crystal & symmetry & method & result \\
\hline
TlBiSeTe & R3m & GLLB-SC & calculated E$_{gap}$ 0.48 eV \\
Ba$_{2}$SrCo$_{3}$O$_{6}$ & C2 & DFT (LDA) & formation energy from the elements -1.92 eV/atom \\